Simulation summary

1. ScLuH2Br4 (space group P-6m2, No. 187), 1 + 1 superlattice: vdW-DF-C09 (remark: doubtful) mean electron mass 2.14 electron masses
2. NaCaSb (space group F-43m): DFT-HSE06 mean electron mass 0.49 electron masses
3. Zn2Mg2S2SeTe (space group Pm, No. 6), 2 + 2 superlattice: DFT-PBEsol mean electron mass 0.18 electron masses
4. CaBaSTe (space group P21/m, No. 11): DFT-PBEsol (remark: doubtful) mean electron mass 0.38 electron masses
5. TiZrSe2H2Br2 (space group R3m, No. 160), 2 + 2 superlattice: r2SCAN+D3(BJ) mean electron mass 2.45 electron masses
6. CaO2 (space group I4/mmm): DFT-PBEsol mean electron mass 1.41 electron masses
7. Ga2AsP (space group Pmc21), 1 + 1 superlattice: r2SCAN-L mean electron mass 0.18 electron masses
8. Ga2Al2Se3STe2 (space group Pm, No. 6), 2 + 2 superlattice: DFT-r2SCAN mean electron mass 0.46 electron masses
9. WMoBa2O8 (space group I-4, No. 82), 1 + 1 superlattice: TASK (remark: doubtful) mean electron mass 5.85 electron masses
10. NbGaBa2O6 (space group Fm-3m, No. 225): DFT-r2SCAN (remark: doubtful) mean electron mass 1.72 electron masses
11. AlRbAsH (space group R3m, No. 160): DFT-PBEsol mean electron mass 0.18 electron masses
12. HgMgCd4Se4Te2 (space group Pmn21, No. 31), 2 + 2 superlattice: DFT-HSE06 mean electron mass 0.10 electron masses
13. VNbIn2O8 (space group C2/m, No. 12), 2 + 2 superlattice: PBEsol+U mean electron mass 2.29 electron masses
14. InScK2O4 (space group P-3m1, No. 164), 1 + 1 superlattice: mBJ mean electron mass 0.65 electron masses
15. Sr2SiGeO6 (space group P4/mmm, No. 123), 1 + 1 superlattice: WC mean electron mass 0.23 electron masses
16. GaInY2C2O2 (space group P3m1, No. 156), 1 + 1 superlattice: WC mean electron mass 0.68 electron masses
17. In2SeSH2 (space group P1, No. 1), 1 + 1 superlattice: MS0 mean electron mass 0.31 electron masses
18. SnZrSe2S2 (space group C2, No. 5), 1 + 1 superlattice: DFT-PBEsol mean electron mass 0.68 electron masses
19. KCsCAs2 (space group C2/m, No. 12), 4 + 4 superlattice: r2SCAN+D3(BJ) (remark: doubtful) mean electron mass 1.28 electron masses
20. Bi2Pt2Rb3CsSb2 (space group Amm2, No. 38), 1 + 1 superlattice: DFT-r2SCAN mean electron mass 0.24 electron masses
21. MgSiAsP (space group I212121, No. 24), 1 + 1 superlattice: PBEsol+D3(BJ) mean electron mass 0.34 electron masses
22. orthorhombic perovskite barium titanate: DFT-PBEsol mean electron mass 0.68 electron masses [expt.: BaTiO3 (P4mm): electron mass 6.5 m_e]
23. Cd5ZnSeSTe4 (space group P3m1, No. 156), 2 + 2 superlattice: vdW-DF-C09 (remark: doubtful: the gap is so narrow that the bands may be inverted) mean electron mass 0.06 electron masses
24. SnCsClBr2 (space group Amm2, No. 38): DFT-PBEsol (remark: doubtful: the gap is so narrow that the bands may be inverted) mean electron mass 0.06 electron masses
25. TiGeO4 (space group P21), 4 + 4 superlattice: DFT-r2SCAN mean electron mass 3.52 electron masses
26. Mg2SeS (space group Pmc21, No. 26), 1 + 1 superlattice: GLLB-SC mean electron mass 0.27 electron masses
27. ScYC3N6 (space group Cm, No. 8), 1 + 1 superlattice: DFT-PBEsol mean electron mass 0.88 electron masses
28. tetragonal lanthanum fluoride selenide: DFT-r2SCAN mean electron mass 0.47 electron masses
29. LuYH2ClI3 (space group P3m1, No. 156), 1 + 1 superlattice: rVV10 (remark: doubtful) mean electron mass 0.98 electron masses
30. ZnSiSbAs (space group I212121, No. 24), 1 + 1 superlattice: DFT-PBEsol (remark: doubtful: the gap is so narrow that the bands may be inverted) mean electron mass 0.04 electron masses
31. MgCdZnHgSe4 (space group Pm), 2 + 2 superlattice: GLLB-SC mean electron mass 0.11 electron masses
32. Al2InPSb2 (space group Imm2, No. 44): DFT-PBEsol (remark: doubtful) mean electron mass 0.09 electron masses